Computed values

vdW-DF-cx predicts that Y₃HfZr₂P₆ (C2/m) (remark: doubtful: it includes the strain energy of another functional's geometry) has an E_form of -1.6 eV per atom. MACE-MPA-0 (machine-learned potential) predicts that Sc₅C₃N (P6₃mc) has a lowest optical phonon frequency at Γ (imaginary shown as negative) of 60.95 cm^-1. r²SCAN predicts that CdGa₂O₄ (P4̄2m) (-1.2% equibiaxial strain in (001)) has a total energy per atom referenced to zero strain of 1.986 meV/atom and an average in-plane stress (tensile positive) of -1.913 GPa. r²SCAN gives GeHfO3 (P21/m) a theoretical density of 7.351 g/cm^3, a mean NN distance of 2.065 angstrom, a unit-cell edge length a of 5.426 angstrom, a b-axis length of 3.332 angstrom, a lattice constant c of 7.810 angstrom and a cell angle beta (conventional cell) of 106.8 deg.